First-principles data

compound & symmetry & system & theory & result \\
\hline
GaAl2P3 & P3m1 & - & r2SCAN & m_h* (harmonic average over directions) 0.306 m_0 \\
violarite (FeNi2S4) & Fd-3m & -1.5% biaxial strain in the (110) plane, other dimensions held & PBEsol & mean nearest-neighbor separation 2.113 Å; shortest S–neighbor distance in the first coordination shell 2.063 Å; largest S–ligand distance in the first coordination shell 2.244 Å \\
ordered In0.75Ga0.25P0.25Sb0.75 & Pmm2 & - & PET-MAD-S 1.6 (machine-learned potential) & V/N 30.9 Å³ per atom \\
InAl2PAs2 & I-4m2 & under 2 GPa & HSE06@PBE & theoretical energy band gap 2.01 eV \\